Sc5Ir (C2/m) by PET-MAD-S 1.6 (machine-learned potential) => incompressibility 63 GPa
Ra2Cu4AsP3 (Amm2) by PET-MAD-S 1.6 (machine-learned potential) => incompressibility 55 GPa
GaAlN2 (P3m1) by GGA-PBEsol => incompressibility 196 GPa
Y6AlGaC2 (Fm-3m) by GGA-PBEsol => incompressibility 83 GPa
Li2ScAlO4 (I-42m) by PET-OMAD-S (machine-learned potential) => incompressibility 91 GPa
Li2ZrI6 (R-3) by DFT-LDA => incompressibility 20 GPa
CuPtAl2 (Cmmm) by HSE => incompressibility 163 GPa
ZnInAl (P4/nmm) by GGA-PBEsol => incompressibility 62 GPa
CuZrGe (I4/mmm) by GGA-PBEsol => incompressibility 146 GPa
TiAg2Ga (P63/mmc) by SevenNet-l3i5 (machine-learned potential) => incompressibility 102 GPa
BaSr2LaO4 (Cm) by GGA-PBEsol => incompressibility 97 GPa
trigonal K2SiH6 by DFT-LDA => incompressibility 28 GPa
Ti2Si3 (Fdd2) by GGA-PBEsol => incompressibility 149 GPa
ordered Ta0.5Nb0.5V5 (C2/m) by PET-OMat-S (machine-learned potential) => incompressibility 164 GPa
KNaAl2Si2 (P4mm) by MACE-MPA-0 (machine-learned potential) => incompressibility 34 GPa
fluorite-type SrBr2 by r²SCAN => incompressibility 31 GPa
MoTi2SiC4 (P3m1) by GGA-PBEsol => incompressibility 196 GPa
YZnIn5 (P4/mmm) by PET-OMAD-S (machine-learned potential) => incompressibility 56 GPa
Mg2SeTe (R-3m) by HSE => incompressibility 58 GPa
YWN3 (P21/m) by GGA-PBEsol => incompressibility 95 GPa
MoIr2Zn (P4/mmm) by PET-OMat-S (machine-learned potential) => incompressibility 236 GPa
InGa2NAs2 (Cm) by GGA-PBEsol => incompressibility 82 GPa
Sc3CoAl3Ge2 (P-62m) by GGA-PBEsol => incompressibility 110 GPa
TaNbAs2P2 (P-1) by PET-MAD-S 1.6 (machine-learned potential) => incompressibility 128 GPa
GaTaO4 (Cmmm) by DFT-LDA => incompressibility 229 GPa
ordered Mg0.5Hg0.5S (P-4m2) by GGA-PBEsol => incompressibility 58 GPa
C3Ge2Si (Imm2) by GGA-PBEsol => incompressibility 181 GPa
Au4Se4BrCl3 (P1) by rVV10 => incompressibility 23 GPa
Pt3AuZn4 (P4/mmm) by PET-MAD-S 1.6 (machine-learned potential) => incompressibility 150 GPa
AlBAsSb (R3m) by SevenNet-0 (machine-learned potential) (remark: doubtful: it relaxed to a cell whose proportions differ from the given one's by over 8%) => incompressibility 70 GPa
Ni2As (Fm-3m) by AM05 => incompressibility 173 GPa
La2Rh3Au (R-3m) by HSE => incompressibility 136 GPa